DFT results

## (110) orthorhombic ordered HgSe0.5Te0.5 surface (Pmn21), 12.0 Å thick
r2SCAN results
⟨d_NN⟩: 2.594 Å
extent of the slab's atomic coordinates along the surface normal: 11.95 Å
separation of the closest pair of atoms: 2.467 Å